DFT (PBE) predicts that trigonal Zn2MgO3 (space group P3m1) (-0.75% biaxial strain in the (0001) plane) has a lowest zone-centre optic mode frequency (negative when imaginary) of 82.18 cm⁻¹.
MACE-MPA-0 (machine-learned potential) predicts that covellite copper(II) sulfide (space group P63/mmc) (+3.6% uniaxial strain along [0001], other dimensions held) has an E_strained − E_unstrained of 10.47 meV atom⁻¹ and a longitudinal stress in uniaxial tension (+) or compression (−) of 5.090 GPa.
DFT (PBEsol) gives C15 Zn2Hf (space group Fd-3m) a N(E) within ~0.2 eV of EF of 1.115 states/eV per atom, a G_VRH of 65.32 GPa, an E_VRH of 166.8 GPa, a c11 of 210.3 GPa, a c44 of 66.06 GPa and a S-wave velocity of the polycrystalline material of 2.453 km/s.
DFT-LDA predicts that monoclinic Al2Ga2N3Sb (space group Pm) has a computed bandgap energy of 0.00 eV.
DFT (PBE) predicts that orthorhombic BaK2Si4 (space group Ima2) (remark: without LO-TO splitting) has an ω_max(Γ) of 482 cm⁻¹.
MEAM (force field) predicts that hexagonal MgLi (space group P-6m2) (+1.5% biaxial strain in the (10-10) plane, other dimensions held) (remark: without LO-TO splitting) has an ω_max(Γ) of 216 cm⁻¹.
DFT (PBEsol) predicts that hexagonal NbNaSe2 (space group P63/mmc) (-1.2% biaxial strain in the (0001) plane) has a lowest zone-centre optic mode frequency (negative when imaginary) of 39.30 cm⁻¹.
SevenNet-0 (machine-learned potential) gives ZnSiO3 (space group Ibam) (started as C2/c) a total energy with respect to the Ibam structure of -0.010 meV atom⁻¹.
RPBE gives monoclinic ordered Sn0.25Ge0.75Se0.25S0.25Te0.5 (space group Pm) a computed bandgap energy of 0.68 eV.
DFT (PBE) gives orthorhombic PbAl13Co2 (space group Amm2) an atomic volume of 16.5 Å³ per atom.
PBE+U predicts that rhombohedral FeLaSr3O6 (space group R-3c) has an atomic volume of 15.3 Å³ per atom.
DFT (PBEsol) gives orthorhombic ordered CuIn0.5Al0.5O2 (space group Imm2) (-1% biaxial strain in the (100) plane) a length of lattice vector a of 3.085 Å, a unit-cell edge length b of 22.52 Å, a c of 5.364 Å, a ρ of 5.932 g/cm³, an avg. NN distance rNN of 1.870 Å and a shortest In–X distance (X in the first shell) of 2.135 Å.